First-principles data

| Crystal | Symmetry | Method | Volume [Å³/atom] |
|---|---|---|---|
| Au3 Na1 S2 | #166 | r2SCAN meta-GGA | 26 |